## HF with trifluoroacetic acid, 120 °C, 3000 Pa
Our DFT code (PBE-D3) results
remark: the pressure is the additive's, beside 1,000 Pa of HF
additive-assisted transition-state energy on nitride: -0.64 eV
additive's share of the nitride etching rate: 0.99
energy of the additive-mediated transition state on the oxide surface: 0.03 eV
common logarithm of the selectivity for the nitride: 8.08

## HF with O=C(O)C(F)(F)Cl as an additive (temperature 240 °C, pressure 15000 Pa)
B3LYP-D3(BJ) results
remark: the pressure is the additive's, beside 1,000 Pa of HF
additive-assisted transition-state energy on nitride: -0.45 eV
energy of the additive-mediated transition state on the oxide surface: 0.22 eV

## HF with O=C(O)C(Cl)Cl as an additive (temperature 235 °C, pressure 15000 Pa)
PySCF (B3LYP, small basis) results
remark: the pressure is the additive's, beside 1,000 Pa of HF
additive-assisted transition-state energy on nitride: -0.35 eV
additive's share of the nitride etching rate: 0.57
energy of the additive-mediated transition state on the oxide surface: 0.06 eV
log₁₀(nitride etch rate, nm/min): -2.00
common logarithm of the selectivity for the nitride: 2.26

## HF with O=C(O)C(Cl)(Cl)Cl, 240 °C, 20000 Pa
PySCF (B3LYP, small basis) results
remark: the pressure is the additive's, beside 1,000 Pa of HF
additive-assisted transition-state energy on nitride: -0.42 eV
additive's share of the nitride etching rate: 0.83
energy of the additive-mediated transition state on the oxide surface: 0.03 eV
log₁₀(nitride etch rate, nm/min): -1.53
common logarithm of the selectivity for the nitride: 2.62